{"compound": "α-cristobalite SiO2(101) surface with 4.9 single silanol groups per nm²", "system": "C atom (in C8H20MoN3; bonded to N and 3 C; one of 2 alike) of the adsorbed product of the step O-Mo(NtBu)2(NMe2)* + NH3 → O-Mo(NtBu)2(NH2)* + HNMe2 (earlier: Mo(NtBu)2(NMe2)2 binds at O-H and loses NMe2 as HNMe2), areal coverage of 0.61 per square nanometer", "method": "r2SCAN ΔSCF on r2SCAN+rVV10 geometries", "remark": "its lab check passed, but had no case like this; the product may have lower forms", "C 1s core-level binding energy (CLBE, from the surface's pre-adsorption vacuum level, aligned to one measured peak) [eV]": 291.46}